* EuTl (space group Pm3̄m): DFT-r2SCAN magnetization M 0.00 Bohr magnetons per atom
* LuY₂Pt₂ (space group P4/mbm): DFT-r2SCAN atomic volume 23.2 Å³ per atom
* RbNiFeF₆ (space group P6̄m2): DFT-r2SCAN theoretical density 3.74 g/cm^3, energy above the lowest-energy combination of other phases 76 meV atom⁻¹, atomization energy per atom 4.26 eV/atom
* CsSi₂O₃N (space group Imma): r2SCAN+rVV10 atomic volume 15.3 Å³ per atom